| compound | symmetry | system | method | remark | result |
|---|---|---|---|---|---|
| TaCrN(10-10) | P31m | t_film = 17.5 Å | r2SCAN | - | mean nearest-neighbour distance 1.981 Å; height difference between the highest and lowest nuclei in the film 16.21 Å; smallest interatomic separation 1.852 Å |
| Mg4ZnIn5 | P4/mmm | - | LDA | doubtful: it includes the strain energy of another functional's geometry | E_form -0.06 eV/atom |